Computed values

* GeH4 adsorbate on Si–CH3-functionalized α-cristobalite SiO2(101) (Si–CH3: 4.9 nm⁻²), coverage 0.61 per nm², intact: rev-vdW-DF2//r2SCAN+rVV10 (remark: not checked against measurements) adsorption energy (negative if bound) -0.15 eV